Calculated properties

## Ni3B(010) [Pnma] deposited on BeTe(110) [F-43m]
r2SCAN+rVV10 results
shortest nearest-neighbor distance across the interface: 2.09 Å
dipole-induced potential shift at the interface: 0.407 eV